Simulation summary

neutral K atom interacting with a neutral Xe atom in vacuum, CM-frame energies, classical scattering off the repulsive wall of the lowest electronic state found by scalar-relativistic r2SCAN (remark: not checked against measurements) => momentum-transport cross section for collisions at 100 eV 5.35 Å², momentum-transport cross section for collisions at 300 eV 3.04 Å², momentum-transport cross section for collisions at 1000 eV 1.47 Å², momentum-transport cross section for collisions at 3000 eV 0.717 Å²
neutral F atom interacting with a neutral Cu atom in vacuum, CM-frame energies, classical scattering off the repulsive wall of the lowest electronic state found by scalar-relativistic r2SCAN (remark: not checked against measurements) => momentum-transport cross section for collisions at 100 eV 2.29 Å², momentum-transport cross section for collisions at 300 eV 1.32 Å², momentum-transport cross section for collisions at 1000 eV 0.645 Å², momentum-transport cross section for collisions at 3000 eV 0.298 Å²
neutral Be atom interacting with a neutral Re atom in vacuum, CM-frame energies, classical scattering off the repulsive wall of the lowest electronic state found by scalar-relativistic r2SCAN (remark: not checked against measurements) => momentum-transport cross section for collisions at 100 eV 2.36 Å², momentum-transport cross section for collisions at 300 eV 1.33 Å², momentum-transport cross section for collisions at 1000 eV 0.626 Å², momentum-transport cross section for collisions at 3000 eV 0.276 Å²
neutral Ni atom interacting with a neutral Tc atom in vacuum, CM-frame energies, classical scattering off the repulsive wall of the lowest electronic state found by scalar-relativistic LDA (remark: not checked against measurements) => momentum-transport cross section for collisions at 100 eV 3.66 Å², momentum-transport cross section for collisions at 300 eV 2.38 Å², momentum-transport cross section for collisions at 1000 eV 1.37 Å², momentum-transport cross section for collisions at 3000 eV 0.743 Å²
neutral Cu atom interacting with a neutral Hg atom in vacuum, CM-frame energies, classical scattering off the repulsive wall of the lowest electronic state found by scalar-relativistic PBE0 (remark: not checked against measurements) => momentum-transport cross section for collisions at 100 eV 4.70 Å², momentum-transport cross section for collisions at 300 eV 2.99 Å², momentum-transport cross section for collisions at 1000 eV 1.68 Å², momentum-transport cross section for collisions at 3000 eV 0.940 Å²
an isolated pair of neutral Rb and Tl atoms, lowest electronic state found, classical scattering by the repulsive part of the potential, by centre-of-mass energy by scalar-relativistic LDA (remark: not checked against measurements) => momentum-transport cross section for collisions at 100 eV 5.51 Å², momentum-transport cross section for collisions at 300 eV 3.48 Å², momentum-transport cross section for collisions at 1000 eV 1.99 Å², momentum-transport cross section for collisions at 3000 eV 1.09 Å²
neutral Sn atom interacting with a neutral W atom in vacuum, CM-frame energies, classical scattering off the repulsive wall of the lowest electronic state found by scalar-relativistic ωB97M-V (remark: not checked against measurements) => momentum-transport cross section for collisions at 100 eV 5.58 Å², momentum-transport cross section for collisions at 300 eV 3.60 Å², momentum-transport cross section for collisions at 1000 eV 2.06 Å², momentum-transport cross section for collisions at 3000 eV 1.17 Å²
neutral Ti atom interacting with a neutral In atom in vacuum, CM-frame energies, classical scattering off the repulsive wall of the lowest electronic state found by scalar-relativistic ωB97M-V (remark: not checked against measurements) => momentum-transport cross section for collisions at 100 eV 4.49 Å², momentum-transport cross section for collisions at 300 eV 2.67 Å², momentum-transport cross section for collisions at 1000 eV 1.41 Å², momentum-transport cross section for collisions at 3000 eV 0.726 Å²
an isolated pair of neutral As and Se atoms, lowest electronic state found, classical scattering by the repulsive part of the potential, by centre-of-mass energy by scalar-relativistic MP2 (remark: not checked against measurements) => momentum-transport cross section for collisions at 100 eV 4.05 Å², momentum-transport cross section for collisions at 300 eV 2.49 Å²
neutral Si atom interacting with a neutral Ca atom in vacuum, CM-frame energies, classical scattering off the repulsive wall of the lowest electronic state found by scalar-relativistic MP2 (remark: not checked against measurements) => momentum-transport cross section for collisions at 100 eV 3.35 Å², momentum-transport cross section for collisions at 300 eV 1.85 Å², momentum-transport cross section for collisions at 1000 eV 0.791 Å², momentum-transport cross section for collisions at 3000 eV 0.343 Å²
neutral Al atom interacting with a neutral Si atom in vacuum, CM-frame energies, classical scattering off the repulsive wall of the lowest electronic state found by scalar-relativistic r2SCAN (remark: not checked against measurements) => momentum-transport cross section for collisions at 100 eV 2.65 Å², momentum-transport cross section for collisions at 300 eV 1.42 Å², momentum-transport cross section for collisions at 1000 eV 0.644 Å², momentum-transport cross section for collisions at 3000 eV 0.253 Å²
neutral Sb atom interacting with a neutral Hf atom in vacuum, CM-frame energies, classical scattering off the repulsive wall of the lowest electronic state found by scalar-relativistic PBE0 (remark: not checked against measurements) => momentum-transport cross section for collisions at 100 eV 5.63 Å², momentum-transport cross section for collisions at 300 eV 3.60 Å², momentum-transport cross section for collisions at 1000 eV 2.05 Å², momentum-transport cross section for collisions at 3000 eV 1.15 Å²
neutral Fe atom interacting with a neutral Sr atom in vacuum, CM-frame energies, classical scattering off the repulsive wall of the lowest electronic state found by scalar-relativistic r2SCAN (remark: not checked against measurements) => momentum-transport cross section for collisions at 100 eV 3.66 Å², momentum-transport cross section for collisions at 300 eV 2.35 Å², momentum-transport cross section for collisions at 1000 eV 1.33 Å², momentum-transport cross section for collisions at 3000 eV 0.676 Å²
an isolated pair of neutral Na and Te atoms, lowest electronic state found, classical scattering by the repulsive part of the potential, by centre-of-mass energy by scalar-relativistic ωB97M-V (remark: not checked against measurements; the basis may hold a barely bound electron too tightly) => momentum-transport cross section for collisions at 3000 eV 0.515 Å²
neutral Mg atom interacting with a neutral Co atom in vacuum, CM-frame energies, classical scattering off the repulsive wall of the lowest electronic state found by scalar-relativistic r2SCAN (remark: not checked against measurements) => momentum-transport cross section for collisions at 100 eV 2.78 Å², momentum-transport cross section for collisions at 300 eV 1.63 Å², momentum-transport cross section for collisions at 1000 eV 0.763 Å², momentum-transport cross section for collisions at 3000 eV 0.351 Å²
an isolated pair of neutral O and Mg atoms, lowest electronic state found, classical scattering by the repulsive part of the potential, by centre-of-mass energy by scalar-relativistic r2SCAN (remark: not checked against measurements) => momentum-transport cross section for collisions at 100 eV 1.85 Å², momentum-transport cross section for collisions at 300 eV 0.927 Å², momentum-transport cross section for collisions at 1000 eV 0.401 Å², momentum-transport cross section for collisions at 3000 eV 0.152 Å²